crystal & space group & case & method & remark & result & measured \\
\hline
NaEuZn$_2$ & P4/mmm, #123 & under 1 GPa pressure & PBE & - & net magnetization 0.00 μ_B/atom & - \\
Pd$_2$Ge & Pnma, #62 & - & LDA & - & E$_f$ -0.53 eV atom⁻¹ & - \\
WTaS$_2$Se$_2$ & P-6m2, #187 & - & PBE & - & near-Fermi-level density of states (DOS, window half-width ≈ 0.2 eV) 0.449 states/eV per atom & - \\
ordered Zr$_{0.5}$Hf$_{0.5}$O$_2$ & I-4m2, #119 & biaxially strained by +1.5% in the (001) plane & GW (G₀W₀@PBE) & - & calculated lowest direct bandgap 5.976 eV & - \\
LiNbNCl & P-6m2, #187 & - & PBE & - & calculated energy band gap 0.00 eV & - \\
Fe$_2$CoNi & Fm-3m, #225 & - & EAM (force field) & - & K$_0$ 157 GPa & - \\
LiBaP & P-62m, #189 & - & PET-OMat-S (machine-learned potential) & - & E$_f$ -0.85 eV atom⁻¹ & - \\
tetragonal hafnium(IV) oxide & - & biaxially strained by +2% in the (001) plane & PBEsol & - & mean clamped-ion dielectric constant 5.157 & unstrained HfO2 (phase not stated): electronic permittivity 4 (refractive index squared) \\
Cd2AsBr & P3m1 & lattice fixed to that of Cd2AsI & PBEsol0 & - & calculated energy band gap 0.57 eV & - \\
Sn$_2$Ge$_2$Se$_3$Te & Pm, #6 & [010] axis strained uniaxially by +1.6% & LDA & - & volume 24.7 Å³/atom & - \\
BaSrNiO$_3$ & Imm2, #44 & under 3 GPa pressure & PBE & - & calculated energy band gap 0.00 eV & - \\
Al$_4$As$_3$PO$_{16}$ & I-4, #82 & [001] axis strained uniaxially by +3% & PBE & - & E$_{strained}$ − E$_{unstrained}$ 1.867 meV per atom; tension-positive uniaxial stress 1.323 GPa & - \\
GaIn$_5$N$_6$ & P3m1, #156 & - & SevenNet-0 (machine-learned potential) & - & volume 15.4 Å³/atom & - \\
α-CdSO4 & Pmn21 & +3% biaxial strain in the (001) plane & PBE & without LO-TO splitting & highest phonon wavenumber at q = 0 (without LO–TO splitting) 1076 cm-1 & - \\
Au3CuSn4 & C2/m & +2% biaxial strain in the (001) plane & SevenNet-0 (machine-learned potential) & - & E$_{strained}$ − E$_{unstrained}$ 2.540 meV per atom; mean biaxial stress (tension positive) 0.904 GPa & - \\
ordered TiS$_{1.5}$Te$_{0.5}$ & P3m1, #156 & - & PBE+D3(BJ) & - & crystallographic density D$_x$ 4.426 g/cm^3; average distance from each atom to its closest neighbor 2.481 Å; a 3.364 Å; c 12.23 Å; mean distance d$_{avg}$ of the 6 nearest atoms from the Ti site 2.520 Å & - \\
Ge$_2$SiN$_4$ & R3m, #160 & biaxially strained by +4.5% in the (11-20) plane & PBE0@PBE & - & calculated energy band gap 3.15 eV & - \\
Hf$_3$CN$_2$ & C2/m, #12 & biaxially strained by -1% in the (001) plane & AM05 & - & volume 11.5 Å³/atom & - \\
MgNi$_2$Si & P6$_3$/mmc, #194 & - & PBEsol & - & E$_f$ -0.48 eV atom⁻¹ & - \\
InGa$_2$N$_3$ & I-4m2, #119 & - & PBEsol & - & calculated lowest direct bandgap 0.654 eV & - \\
TaMoCo4Ni2 & Amm2 & +1.6% biaxial strain in the (010) plane, other dimensions held & EAM (force field) & - & E$_{strained}$ − E$_{unstrained}$ 7.560 meV per atom; mean biaxial stress (tension positive) 5.935 GPa & - \\
zinc monoxide & - & - & GW (G₀W₀@PBE) & - & calculated energy band gap 2.14 eV & band gap 3.4 eV (wurtzite, 300 K) \\
SnSi$_2$Ge$_3$ & Imm2, #44 & +2.4% (001) biaxial strain, out-of-plane dimension fixed & PBE & - & average distance from each atom to its closest neighbor 2.501 Å; minimum distance from Sn to its nearest neighbors 2.661 Å; largest Sn–ligand distance in the first coordination shell 2.717 Å & - \\
PbCaHf2O6 & I-42m & - & HSE06@PBE & - & calculated energy band gap 4.75 eV & - \\
Ca$_2$ScMnO$_5$ & Ima2, #46 & - & PBE+U & - & volume 13.7 Å³/atom & - \\
B$_6$N$_5$Sb & R32, #155 & - & GFN1-xTB (tight binding) & doubtful: it relaxed to a cell whose proportions differ from the given one's by over 8% & directionally averaged hole effective mass (harmonic mean) 0.664 m_0; VRH shear modulus G 77.91 GPa; Young's modulus E in the Hill approximation 196.3 GPa; elastic stiffness constant C$_{11}$ 718.6 GPa; elastic stiffness constant C$_{12}$ 267.0 GPa & - \\
PdPt$_2$Ni$_9$ & P4/mmm, #123 & - & WC & - & near-Fermi-level density of states (DOS, window half-width ≈ 0.4 eV) 1.545 states/eV per atom; spin polarization P close to the Fermi level -56.85 %; maximum local spin moment 0.755 μB & - \\
copper & - & - & vdW-DF2 & - & near-Fermi-level density of states (DOS, window half-width ≈ 0.2 eV) 0.296 states/eV per atom; average Fermi velocity 11.54 10⁵ m/s; VRH shear modulus G 33.37 GPa; elastic stiffness constant C$_{11}$ 126.7 GPa; elastic stiffness constant C$_{12}$ 94.15 GPa & shear modulus 48 GPa (bulk), C11 168 GPa (fcc, single crystal, 298 K), C12 121 GPa (fcc, single crystal, 298 K) \\
KNaO & F-43m & - & PBE & - & a 6.106 Å; crystallographic density D$_x$ 2.279 g/cm^3; average distance from each atom to its closest neighbor 2.644 Å; minimum distance from Na to its nearest neighbors 2.644 Å; largest Na–ligand distance in the first coordination shell 2.644 Å & - \\
MnAg & Pm-3m, #221 & lattice parameters set to CdAg values & PBEsol & - & average distance from each atom to its closest neighbor 2.864 Å; mean distance d$_{avg}$ of the 8 nearest atoms from the Mn site 2.864 Å & - \\
SrCaTiO$_4$ & I4mm, #107 & - & RPBE & - & calculated lowest direct bandgap 2.142 eV & - \\
Ag$_2$Ni$_3$Sn$_2$ & Cm, #8 & - & PBE & - & calculated energy band gap 0.00 eV & - \\